r²SCAN+rVV10 predicts that Pb₃Rb₂O₇ [C2] has a net spin moment of 0.0 Bohr magnetons per atom. r2SCAN gives AuFeS₂ [I4̄2d] a net spin moment of 0.0 Bohr magnetons per atom. HSE06 gives CrTl₂KCl₆ [R3̄] a theoretical smallest direct band-gap energy E_g,dir of 3.59 eV. r2SCAN predicts that TaRbS₃ [P6₃mc] has an average volume per atom of 27 Å³ per atom. r²SCAN+rVV10 gives LiOH·2H₂O [P4mm] a D_calc of 1.36 g/cc, an energy relative to the most stable decomposition products of 85 meV atom⁻¹ and an atomisation energy per atom of 3.62 eV per atom. r²SCAN+rVV10 predicts that TcNbPbKO₆ [P4/nmm] has a theoretical energy gap of 0.4 eV. r²SCAN+rVV10 predicts that ScTeI [P3m1] has an enthalpy of formation of -1.4 eV per atom. r2SCAN predicts that cubic Heusler InPt₂Lu has a D_calc of 15.18 g/cc, an energy relative to the most stable decomposition products of 40 meV atom⁻¹, an atomisation energy per atom of 5.54 eV per atom and a D(E_F) of 0.40 per eV per atom.